Compound & Symmetry & Case & Theory & Result & experiment \\
\hline
Au$_{6}$Cd & R$\bar{3}$ & 5 GPa & PET-MAD-S 1.6 (machine-learned potential) & volume per atom 17.4 A^3/atom & - \\
ordered LaP$_{0.2}$Sb$_{0.8}$ & I4/mmm & - & r2SCAN meta-GGA & enthalpy of formation -1.56 eV per atom & - \\
LiCoSi$_{2}$O$_{6}$ & R3 & - & GW (G0W0 from HSE06) & calculated band gap 5.73 eV & - \\
Sb2Te3 & R-3c & -1% uniaxial strain along [1-100] & r2SCANh & calculated band gap 1.03 eV & Sb2Te3 (phase not stated): band gap = 0.3 eV (approximate value, p-type) \\